Calculated properties

crystal  space group  theory  calculated direct band gap [eV]  calculated Eg^SOC [eV]  calculated minimum direct band gap with spin-orbit coupling [eV]
CaSbS2F  P4/nmm  HSE06  0.24  0.14  0.14
Na₂SbF₅  P2₁2₁2₁, orthorhombic  HSE06  6.26  6.21  6.23